First-principles data

With rSCAN, we obtain for a sheet of MoSeS in P-3m1 (2 layers) a VBM depth below vacuum of 6.06 eV.
Calculations on the (100) surface plane of HfSnO₄ in Cmmm, No. 65 (6.8 Å film) with PBE (remark: doubtful: it includes the strain energy of another functional's geometry) yield a surface formation energy of 0.71 J/m^2.